- Pt2Pd5Ni5 (space group C2/m): DFT-r2SCAN resistivity–mean free path product along the worst axis 9.63 ×10⁻¹⁶ Ω m², spin polarization of the current 41 %
- Sn2RuY3 (space group Pnma): DFT-r2SCAN resistivity–mean free path product along the worst axis 82.7 ×10⁻¹⁶ Ω m²